Within r²SCAN+D3(BJ)-ATM, In3GaAl2P6 (Cm) is found to have a theoretical largest spacing between adjacent energy levels near the Fermi level of 1.782 eV and a theoretical ε(lowest unoccupied) − ε(highest occupied) of 1.782 eV.
A (110)-oriented surface of Zr4In2N (I4_1/amd, no. 141) (7.8 Å slab) was studied in HISS, where its workfunction equals 3.53 eV.
Within HSE06+D3(BJ), the point defect Br_Se (next to 1 Hf and 2 Sn) in Hf2ZrSn2Se10 (P-1, no. 2) (on 1 of 20 sublattice sites) is found to have a theoretical largest spacing between adjacent energy levels near the Fermi level of 0.399 eV and a theoretical ε(lowest unoccupied) − ε(highest occupied) of 0.000 eV.
Within N12-SX, the point defect Bi_S in SnS2 (tin disulfide) (C2/m, no. 12) (on 1 of 24 sublattice sites) is found to have a theoretical largest spacing between adjacent energy levels near the Fermi level of 1.436 eV, a theoretical ε(lowest unoccupied) − ε(highest occupied) of 1.436 eV, a total magnetization of the cell of 1 Bohr magnetons and a largest local spin magnetic moment μ_spin of 0.444 Bohr magnetons. In the lab, undoped SnS2 (P-3m1) shows a band gap of 2.28 eV (single crystal, 300 K, indirect, XPS and IPES).
LaNi4Si2 (I4/mcm, no. 140) was studied in PBEsol, where its lowest zone-centre optic mode frequency (negative when imaginary) equals 47.80 cm⁻¹.
Within HSE06, the point defect S_P in B2NP (Pmc2_1, no. 26) (on 1 of 16 sublattice sites) (remark: doubtful: it includes the strain energy of another functional's geometry) is found to have a substitution energy E_sub of 2.01 eV.
Within HSE06, a (001)-oriented surface of LaNiGe2 (Cmcm, no. 63) (4.2 Å slab) is found to have a mean density of states in a window of roughly ±0.2 eV centred on EF of 0.382 states/eV per atom.
The point defect Al_Pt (12-fold site) in SrPt3P (C2/m, no. 12) (on 1 of 18 sublattice sites) was studied in BEEF-vdW (remark: doubtful: it includes the strain energy of another functional's geometry), where its substitution energy E_sub equals 0.10 eV.
Within HSE06, Bi replacing Al in fluorite-type platinum dialuminide (Fm-3m, cubic) (1/16 substitution) is found to have a mean density of states in a window of roughly ±0.4 eV centred on EF of 0.337 states/eV per atom.
Within r²SCAN, the neutral point defect Al_Ti (next to 1 Ag, 5 Al, 6 Cu and 4 Ti) in Ti4AgCu3Al4 (Amm2, no. 38) (36-atom simulation cell) is found to have an average outward breathing displacement of the defect's nearest neighbours of 0.012 Å and a maximum host-atom displacement Δr_max of 0.110 Å.
Within HSE06, the (110) surface of Mg3ZnIn (C2/m) (8.1 Å film) (remark: doubtful) is found to have a mean density of states in a window of roughly ±0.2 eV centred on EF of 0.273 states/eV per atom.
Within HSE06, the point defect Bi_Te (site 1 of 5) in Cd6STe5 (P3m1, no. 156) (on 1 of 15 sublattice sites) is found to have a theoretical largest spacing between adjacent energy levels near the Fermi level of 0.597 eV and a theoretical ε(lowest unoccupied) − ε(highest occupied) of 0.000 eV.
Within r²SCAN, a neutral Al vacancy in MoCo2Al (P4/mmm) (32-atom cell) is found to have a mean density of states in a window of roughly ±0.4 eV centred on EF of 0.577 states/eV per atom.
RhPdGa (I4mm, no. 107) was studied in PBEsol, where its K0 equals 201 GPa.
AuAg2S2 (I4/mmm, no. 139) was studied in r²SCAN, where its mean density of states in a window of roughly ±0.4 eV centred on EF equals 0.218 states/eV per atom.
Within PBEsol, the neutral point defect v_Mg (next to 6 In and 2 Mg) in Ca3Mg3In8 (C2/m, no. 12) (28-atom simulation cell) is found to have a mean density of states in a window of roughly ±0.4 eV centred on EF of 0.360 states/eV per atom.